DFT results

HfO6SbY (P312) | SevenNet-0+D3(BJ) (machine-learned potential) | Voigt–Reuss–Hill shear modulus 64.69 GPa | E_VRH 168.8 GPa | C11 272.0 GPa | C12 135.4 GPa | C13 99.89 GPa | C33 155.4 GPa
CaGaRh (P4/nmm) | hybrid DFT (HSE06) (remark: without LO-TO splitting) | highest-frequency Γ mode without LO–TO splitting 242 cm-1
Ga2MgSrZn (I-4m2) | r2SCAN+SOC | DOS within ~0.2 eV of EF 0.395 states/eV per atom
Li4MgP2 (P4_2/mnm) | DFT (r2SCAN) | hole effective mass (harmonic mean over directions) 0.820 m_0
BiSbSe3 (R3m), external pressure of 3 GPa | rVV10 (remark: without LO-TO splitting) | highest-frequency Γ mode without LO–TO splitting 191 cm-1
AlSTe (Cmcm), external pressure of 4.5 GPa | DFT (r2SCAN) | V/N 22 Å³ per atom
Cd4PbSeTe4 (R3m) | r2SCAN50 | calculated band-gap energy 3.3 eV
AlBP2 (P-4m2) | r2SCAN+D3(BJ)-ATM | V/N 16 Å³ per atom
In2Se (P-3m1), -1% biaxial strain in the (11-20) plane | DFT (r2SCAN) (remark: without LO-TO splitting) | highest-frequency Γ mode without LO–TO splitting 127 cm-1
AgAuPtY (I-4m2) | PET-OMat-S (machine-learned potential) | C44 59.47 GPa | polycrystalline Poisson's ratio ν (Hill average) 0.369 | longitudinal wave speed cL in a polycrystal 3.544 km s⁻¹ | isotropic aggregate VS 1.615 km s⁻¹ | Debye temperature ΘD from the average sound velocity 202.9 K
LaNi2Mg (R-3m), on the lattice of LaNi2In | HSE12s+SOC | DOS within ~0.2 eV of EF 0.477 states/eV per atom | Fermi velocity averaged over the Fermi surface 4.849 10⁵ m/s
PbSSe2TeZn3 (Cm) | PBEsol+D3 | calculated minimum vertical band gap 1.474 eV
AlIn3Mg2O8 (R-3m) | DFT (r2SCAN) | low-frequency dielectric constant 9
CSi2Sn5 (Cmm2) | HSEsol | V/N 25 Å³ per atom
PbBiF5 (C2/c) | DFT (PBEsol) (remark: doubtful) | hole effective mass (harmonic mean over directions) 0.599 m_0
LuAuO2 (P63/mmc) | r2SCAN+rVV10 | hole effective mass (harmonic mean over directions) 0.673 m_0